{"compound": "CsCl-type NdHg(110)/cubic AuZn(110) junction", "method": "r²SCAN+rVV10", "work of separation W_sep [J m-2]": 2.30, "shortest nearest-neighbour distance across the interface [Å]": 2.81, "work function of NdHg minus that of AuZn [eV]": -1.55}
{"compound": "tetragonal InGaP2(112) [zincblende (110)]/tetragonal AlInAs2(112) [zincblende (110)] stack, lattice match 2", "method": "r²SCAN+rVV10", "remark": "not checked against measurements", "valence band offset ΔEv (positive if lower in AlInAs2) [eV]": -0.19, "conduction band offset ΔEc (positive if lower in AlInAs2) [eV]": 0.07}